Simulation summary

Within r2SCAN+rVV10, a short-circuited HfN(111)/Al₀.₆₇Sc₀.₃₃N(0001)/HfN(111) capacitor with a wurtzite film and Hf-terminated electrodes (monodomain film with 8 cation planes and abrupt contacts, minority cation ordered in zigzag chains, mismatch taken up by straining the rocksalt HfN, contact at the tail end of P) (remark: not checked against measurements) is found to have a density of atomic contacts across the interface between film-side N and electrode-side Hf of 10.9 per nm², a minimum distance between N in the film and Hf in the electrode of 2.08 Å, an average N–Hf contact length (N in the film, Hf in the electrode) of 2.12 Å, a density of atomic contacts across the interface between film-side Sc and electrode-side Hf of 10.9 per nm², a minimum distance between Sc in the film and Hf in the electrode of 3.18 Å and an average Sc–Hf contact length (Sc in the film, Hf in the electrode) of 3.19 Å.
Within r2SCAN+rVV10, a shorted capacitor of wurtzite Al0.75Sc0.25N (0001) between Hf(0001) electrodes (8 cation planes thick, ordered alloy with zigzag chains of the rarer cation, hcp Hf strained to fit the film, single domain, at the interface that the polarization points away from) (remark: not checked against measurements; an interface reacted) is found to have a density of atomic contacts across the interface between film-side N and electrode-side Hf of 50.2 per nm², a minimum distance between N in the film and Hf in the electrode of 2.18 Å, an average N–Hf contact length (N in the film, Hf in the electrode) of 2.28 Å, a density of atomic contacts across the interface between film-side Al and electrode-side Hf of 25.1 per nm², a minimum distance between Al in the film and Hf in the electrode of 2.85 Å and an average Al–Hf contact length (Al in the film, Hf in the electrode) of 2.93 Å.